Simulation summary

We ran r2SCAN+D3(BJ)-ATM on the ZnSiO3 ilmenite (11-20) surface (4.8 Å thick film) and found that its calculated minimum direct band gap is 3.414 eV.